When RuCl4 adsorbed on Ru(0001) already carrying 23.6 B adatoms per square nanometre (surface cell area 1.02 nm²) is calculated with r²SCAN+rVV10//rev-vdW-DF2 (remark: the same calculation in rev-vdW-DF2 missed its lab check on clean surfaces; the surface itself rearranges; a bond is so stretched that an adsorbate may be little more than its pieces; an adsorbed state may be short-lived; it may split as it lands; the layer has a lower arrangement that the search missed; the search may have missed a lower arrangement of the layer; may be bound too weakly, as this method favours another spin), the weakening of adsorption relative to the clean surface (positive if weaker) is 1.97 eV.